GeAsP [P21] | r2SCAN+rVV10 | field gradient Vzz (Ge) 2.60 ×10²¹ V/m² | field gradient's asymmetry (Ge) 0.05 | quadrupole coupling size (Ge) 12.3 MHz | highest NQR line (Ge) 2.05 MHz | field gradient Vzz (As) -13.0 ×10²¹ V/m² | field gradient's asymmetry (As) 0.86
Rb2TlAgBr6 [P21/c] | r2SCAN+rVV10 | field gradient Vzz (Rb) 1.48 ×10²¹ V/m² | field gradient's asymmetry (Rb) 0.21 | quadrupole coupling size (Rb) 4.78 MHz | highest NQR line (Rb) 2.41 MHz | field gradient Vzz (Tl) 5.90 ×10²¹ V/m² | field gradient's asymmetry (Tl) 0.08
Y5AlGe2 [I4/mcm] | DFT-r2SCAN | field gradient Vzz (Al) -0.24 ×10²¹ V/m² | field gradient's asymmetry (Al) 0.00 | quadrupole coupling size (Al) 0.864 MHz | highest NQR line (Al) 0.259 MHz | field gradient Vzz (Ge) 4.65 ×10²¹ V/m² | field gradient's asymmetry (Ge) 0.75
Nb2Ru5SnB2 [P4/mbm] | DFT-r2SCAN | field gradient Vzz (Nb) 4.93 ×10²¹ V/m² | field gradient's asymmetry (Nb) 0.81 | quadrupole coupling size (Nb) 38.1 MHz | highest NQR line (Nb) 6.00 MHz | field gradient Vzz (Sn) 9.00 ×10²¹ V/m² | field gradient's asymmetry (Sn) 0.00
Sr2RhAs [Amm2] | r2SCAN+rVV10 | field gradient Vzz (Rh) -15.8 ×10²¹ V/m² | field gradient's asymmetry (Rh) 0.03 | field gradient Vzz (As) -3.43 ×10²¹ V/m² | field gradient's asymmetry (As) 0.57 | quadrupole coupling size (As) 25.8 MHz | highest NQR line (As) 13.6 MHz
ScMn6Al6 [Imm2] | DFT-r2SCAN | field gradient Vzz (Sc) 0.87 ×10²¹ V/m² | field gradient's asymmetry (Sc) 0.38 | quadrupole coupling size (Sc) 4.65 MHz | highest NQR line (Sc) 0.980 MHz
Al8SiO14 [Pmc21] | DFT-r2SCAN | field gradient Vzz (Si) -2.62 ×10²¹ V/m² | field gradient's asymmetry (Si) 0.64
NaAcTi2O6 [Imm2] | DFT-r2SCAN | field gradient Vzz (Ti) -0.21 ×10²¹ V/m² | field gradient's asymmetry (Ti) 0.80 | quadrupole coupling size (Ti) 1.25 MHz | highest NQR line (Ti) 0.250 MHz
KRhF6 [R-3] | DFT-r2SCAN | field gradient Vzz (K) 0.90 ×10²¹ V/m² | field gradient's asymmetry (K) 0.54 | quadrupole coupling size (K) 1.31 MHz | highest NQR line (K) 0.685 MHz | field gradient Vzz (Rh) 23.5 ×10²¹ V/m² | field gradient's asymmetry (Rh) 0.55
Y8Sn3Te4Se [R-3m] | r2SCAN+rVV10 | field gradient Vzz (Sn) 0.96 ×10²¹ V/m² | field gradient's asymmetry (Sn) 0.69 | field gradient Vzz (Se) 2.04 ×10²¹ V/m² | field gradient's asymmetry (Se) 0.00
CsNa2Cl3·2H2O [C2/c] | DFT-r2SCAN | field gradient Vzz (Cs) -5.92 ×10²¹ V/m² | field gradient's asymmetry (Cs) 0.68 | quadrupole coupling size (Cs) 0.491 MHz | highest NQR line (Cs) 0.100 MHz | field gradient Vzz (O) -14.0 ×10²¹ V/m² | field gradient's asymmetry (O) 0.79
Tl2UTe3O12 [R-3m] | DFT-r2SCAN | field gradient Vzz (Tl) 0.18 ×10²¹ V/m² | field gradient's asymmetry (Tl) 0.08 | field gradient Vzz (Te) -11.7 ×10²¹ V/m² | field gradient's asymmetry (Te) 0.45